{"formula": "Ba2TiZrO6", "sg": "P4/mmm", "xc": "DFT (PBEsol)", "density [g/cm³]": 6.168, "mean distance to the nearest neighbour [Å]": 2.175, "lattice constant a [Å]": 4.106, "lattice constant c [Å]": 8.141, "mean distance from the Zr site to its 6 nearest neighbours [Å]": 2.079}